{"compound": "cubic BN", "system": "Fe at the B position (Fe_B), charge 0, spin 5/2, about Td symmetry, nucleus: B with 4 N at 1.54 to 1.57 Å, 5.13 Å from the atom with the most spin, mean of 12 alike", "method": "DD-PBE0 on HSE06 geometries", "isotropic component of the boron-11 hyperfine interaction [MHz]": 0.18, "A_dip(¹¹B) (A∥ = A_iso + 2A_dip) [MHz]": 0.18, "¹¹B quadrupolar coupling constant CQ [MHz]": 0.12, "site spin magnetisation (Voronoi-cell integration) [electrons]": 0.002}